DFT results

reaction Cu(hfac)(cod)(g) + 13/2 H2O2(g) → Cu(s) + cyclo[CH2CHCHCH2CHCHCHCH](g) + 5 CO2(g) + 5 H2O(g) + 6 HF(g), cod: 1,5-cyclooctadiene, hfac: hexafluoroacetylacetonate
functional: r²SCAN+rVV10//rev-vdW-DF2
remark: this method missed its lab check, putting depositions too far uphill
ΔE_elec of reaction: -21.07 eV
reaction Gibbs energy at 200 °C with all gaseous species at partial pressures of 1 bar: -28.04 eV
reaction Gibbs energy at 300 °C with all gaseous species at partial pressures of 1 bar: -29.39 eV
reaction Gibbs energy at 400 °C with all gaseous species at partial pressures of 1 bar: -30.73 eV

the reaction WBr5(g) + 5/2 BH3(g) → W(s) + 5/2 BHBr2(g) + 5/2 H2(g)
functional: r²SCAN+rVV10//rev-vdW-DF2
remark: this method missed its lab check, putting depositions too far uphill
ΔE_elec of reaction: -2.90 eV
reaction Gibbs energy at 200 °C with all gaseous species at partial pressures of 1 bar: -3.85 eV
reaction Gibbs energy at 300 °C with all gaseous species at partial pressures of 1 bar: -4.01 eV
reaction Gibbs energy at 400 °C with all gaseous species at partial pressures of 1 bar: -4.17 eV

the reaction 5 Ti(CH3)Cl3(g) + 27/2 Si2Cl6(g) + 5/2 H2(g) → Ti5Si3(s) + 24 SiCl4(g) + 5 CH4(g)
functional: RPBE//rev-vdW-DF2
remark: this method missed its lab check, putting depositions too far uphill
ΔE_elec of reaction: -3.77 eV
reaction Gibbs energy at 200 °C with all gaseous species at partial pressures of 1 bar: -6.64 eV
reaction Gibbs energy at 300 °C with all gaseous species at partial pressures of 1 bar: -7.23 eV
reaction Gibbs energy at 400 °C with all gaseous species at partial pressures of 1 bar: -7.77 eV